Crystal, Space group, Case, Method, Remark, Surface energy [J/m²]
(0001) GdLiTe2 surface, #156, -, r2SCAN meta-GGA, -, 0.36
La4InSb2, I-42d, (100) surface, r²SCAN+rVV10, -, 0.94
(100) TaTiC surface, #12, -, r2SCAN meta-GGA, -, 2.46
(01-15) Dy2SeS surface, #160, -, r²SCAN+rVV10, -, 1.08
(114) AuCu II surface, -, -, RPBE, -, 0.86
(11-20) BiLuO3 surface, #161, -, r2SCAN meta-GGA, perhaps lowered by a distortion, 0.97
(113) Cu13Ge2 surface, #2, -, r2SCAN meta-GGA, -, 1.24
HfNbB3, Cmcm, (131) surface, r2SCAN meta-GGA, -, 3.05
(100) Be2MgTe3 surface, #36, -, r2SCAN meta-GGA, -, 0.31
ZnCr2O4 (zinc chromite), #227, (100) surface plane, r2SCAN meta-GGA, -, 1.79
(110) HgK2GeTe4 surface, #121, -, r2SCAN meta-GGA, -, 0.21
(314) Ir3MoTi4 surface, #139, -, r2SCAN meta-GGA, -, 2.66
(110) CdMg2Se3 surface, #36, -, r2SCAN meta-GGA, -, 0.43
Lu2ScNi9, R3m, (11-20) surface, r2SCAN meta-GGA, -, 2.14
(21-30) V5Ge3B surface, #193, -, r2SCAN meta-GGA, -, 2.06
(210) InEr3N surface, #221, -, r2SCAN meta-GGA, -, 1.57